Calculated properties

r2SCAN predicts that magnesium tellurite (space group Pnma, #62) has a formation energy from the elements of -1.85 eV/atom.
r2SCAN predicts that Zr₃NbC₂N₂ (space group R-3m, #166) has a spectral reflectance R(λ) at 450 nm of 19 %, a spectral reflectance R(λ) at 550 nm of 36 %, a spectral reflectance R(λ) at 633 nm of 71 % and a spectral reflectance R(λ) at 650 nm of 75 %.
r²SCAN+U+rVV10 predicts that K₂Mn₃I₈ (space group C2/m, #12) has a magnetic moment of 0.00 μ_B/atom.
r2SCAN predicts that Ca2MgAl3 (space group R-3m) has a DOS at EF of 0.49 per eV per atom.